Simulation summary

When YRu₄Sn₆ (space group I4̄2m, no. 121) is calculated with r²SCAN, the crystallographic density Dx is 8.65 g cm⁻³, the ΔE vs. competing phases is -35 meV per atom, the crystal binding energy relative to isolated atoms is 4.74 eV per atom and the Fermi-level density of states is 0.64 per eV per atom.
When Cd₂TeSe (space group P4̄m2, no. 115) is calculated with r2SCAN+rVV10, the crystallographic density Dx is 5.71 g cm⁻³, the ΔE vs. competing phases is 15 meV per atom and the crystal binding energy relative to isolated atoms is 2.57 eV per atom.
When TbCdSn₂ (space group P4/mmm, no. 123) is calculated with r²SCAN, the crystallographic density Dx is 8.54 g cm⁻³, the ΔE vs. competing phases is 22 meV per atom and the Fermi-level density of states is 0.43 per eV per atom.
When hexagonal YGaO₃ (space group P6₃cm, no. 185) is calculated with r²SCAN, the crystallographic density Dx is 5.58 g cm⁻³, the ΔE vs. competing phases is 38 meV per atom and the crystal binding energy relative to isolated atoms is 6.09 eV per atom.